MgSe (P6_3/mmc, hexagonal) | r2SCAN+rVV10 | magnetic moment: 0.00 μ_B/atom
MnNi12Ga2Sb (I4/mmm, tetragonal) | r2SCAN | rigidity modulus: 89 GPa | elastic modulus (E): 232 GPa
CsTeO3F (P2_1/c, monoclinic), (102) face | r2SCAN+rVV10 | surface energy: 0.26 J/m^2
Cs6ZnAs2Se (R-3m, rhombohedral) | HSE06 | calculated band gap Eg: 1.54 eV
NiPtSn (P63/mmc) | r2SCAN | average volume per atom: 15.2 Å³/atom
InAs (P4_2/mnm, tetragonal) | r2SCAN+rVV10 | density: 5.31 g/cc | E_coh per atom: 3.13 eV per atom [experiment: InAs (F-43m): density = 5.66 g/cm³ (300 K); InAs (zincblende, F-43m): cohesive energy = 600 kJ/mol (298 K, atomization enthalpy from thermochemical data)]
Ni2PdGa3 (Cmmm, orthorhombic) | r2SCAN | average volume per atom: 15.0 Å³/atom
Mg3Co2Mn2O8 (C2/m, monoclinic) | r2SCAN+U | average volume per atom: 10.2 Å³/atom